Computed values

With r2SCAN+rVV10, we obtain for interstitial Ag in Cd9Te7Se2 (Cmc21) (remark: may include the filling of a band) a binding energy of one added Ag atom of -1.71 eV.